At the rev-vdW-DF2 level, the reaction RuCl2(CO)3* + O* → RuCl2(CO)2* + CO2* on Ru(0001) (remark: the saddle is only one stage's, and another may be higher; DFT didn't follow the whole path; further bonds break past the saddle) shows a Ru-C distance in the transition state (breaking bond) of 2.45 Å, a C-O distance in the transition state (forming bond) of 1.33 Å, a magnitude of the transition state's imaginary frequency (rigid slab) of 105 cm-1, a net Bader charge on the adsorbate in the transition state of -1.66 e and a zero-point correction to the forward barrier of 0.00 eV.